Simulation summary

* MgCd2SSe2 in Cmc21: PBEsol+D3 effective mass of electrons 0.13 m₀
* HgZn2SSe2 in P1: PET-OMat-S+D3(BJ) (machine-learned potential) volume per atom 23.5 Å³ per atom